Within transition-state theory on HSE06-D3(BJ)//r2SCAN+rVV10, the reaction Ru(PhEt)(Et-chd·H)* + H2 → Ru(Et-chd·H)(H2)* + PhEt (with further changes of bonds) on methylated amorphous SiO2 (a model of SiOCH), with 2.8 Si-CH3 and 1.4 OH per nm², carrying the product of O-H* + Ru(PhEt)(Et-chd) → O-Ru(PhEt)(Et-chd·H)* (1.45 nm² cell, gas at 10 Pa) (remark: not checked against measurements; a structure isn't fully relaxed; one patch of a glass that a learned potential made; other bonds change too; the slab may have a lower form; with estimated vibrations) is found to have an Arrhenius desorption energy E_des of the gaseous product, T = 250 °C of 0.50 eV and a log10 of the desorption rate constant of the gaseous product in s⁻¹ at 250 °C of 12.0.